{"compound": "CrSBr", "system": "isolated sheet", "method": "MS2", "valence band maximum below the vacuum level [eV]": 6.52}
{"compound": "Sr2TiMnO6", "space_group": "P4/mmm, no. 123", "method": "PBE", "remark": "not the ground state", "maximum site-projected spin moment [Bohr magnetons]": 2.554}
{"compound": "ordered Ta0.5Nb0.5C", "space_group": "P-6m2, no. 187", "system": "ε_biax = +2.25% in the (10-10) plane", "method": "PBEsol", "volume [Å^3/atom]": 11.7}
{"compound": "TaNbC", "space_group": "P2/m", "method": "PBEsol", "lattice parameter a [Å]": 4.932, "cell parameter along the b axis [Å]": 3.102, "lattice parameter c [Å]": 5.372, "crystallographic density D_x [g cm⁻³]": 11.55, "average nearest-neighbor distance [Å]": 2.178, "interaxial angle β in the conventional cell [°]": 90.05}
{"compound": "Ba3TaTi2O9", "space_group": "P4/mmm, no. 123", "method": "PBEsol", "remark": "doubtful: it includes the strain energy of another functional's geometry", "formation enthalpy [eV atom⁻¹]": -3.17}
{"compound": "Al3P2As", "space_group": "C222, no. 21", "system": "ε_biax = +2.4% in the (001) plane", "method": "GFN1-xTB (tight binding)", "volume [Å^3/atom]": 21.9}
{"compound": "ordered ZrBr2.5Cl1.5", "space_group": "P1, no. 1", "method": "PBE+D3(BJ)", "remark": "doubtful", "directionally averaged hole effective mass (harmonic mean) [m_e]": 1.600}
{"compound": "NbSn2S3Se3", "space_group": "P3m1, no. 156", "method": "rev-vdW-DF2", "volume [Å^3/atom]": 23.6}
{"compound": "Ti2CN", "space_group": "P4/mmm, no. 123", "system": "+2% axial strain in the [100] direction", "method": "PBEsol", "volume [Å^3/atom]": 9.7}
{"compound": "ordered Ge0.5Si2.5N4", "space_group": "R-3m, no. 166", "system": "external pressure of 12 GPa", "method": "PBEsol", "volume [Å^3/atom]": 8.3}
{"compound": "C15 TaV2", "system": "ε_biax = +1.2% in the (001) plane", "method": "PBE", "density of states within about 0.2 eV of the Fermi energy [states/eV per atom]": 1.331, "energy difference ΔE with respect to the unstrained lattice [meV per atom]": 2.428, "⟨σ_∥⟩ (tension positive) [GPa]": 2.313}
{"compound": "SnO", "space_group": "Cmce, no. 64", "system": "input geometry: Cmc2_1, No. 36", "method": "r²SCAN", "remark": "doubtful: it includes the strain energy of another functional's geometry", "ΔE relative to Cmce [meV per atom]": 0.010}